DFT results

Calculations on the reaction Ru(acac)3* → Ru(acac)2* + acac* on Ru(10-15) precovered with 5.9 Al per nm² (1.69 nm² cell, acac: acetylacetonate) with RPBE//rev-vdW-DF2 (remark: a lower path, on which other bonds change too, may exist) yield an energy of the activated complex relative to the reactant in the gas phase of 2.04 eV.
Calculations on the reaction BH3* → BH2* + H* on Ir(211) precovered with 14.6 F per nm² (1.09 nm² cell) with RPBE//rev-vdW-DF2 (remark: the layer has a lower arrangement that the search missed; the barrier may be far too high, as the path may not begin at the reactant's lowest pose; the saddle has no imaginary mode on a rigid slab; the layer rearranges into a higher form than its reference, and a lower one may exist; any barrier to entering the layer is left out; the saddle is mainly another motion than the bond's breaking) yield an energy of the activated complex relative to the reactant in the gas phase of -0.38 eV.
Calculations on HCOOH* → HCOO* + H* on Mo(321) precovered with 5.4 I/nm² (supercell area of 1.11 nm²) with r²SCAN+rVV10//rev-vdW-DF2 (remark: the same calculation in rev-vdW-DF2 missed its lab check on clean surfaces' barriers; any barrier to entering the layer is left out) yield an energy of the activated complex relative to the reactant in the gas phase of -0.41 eV.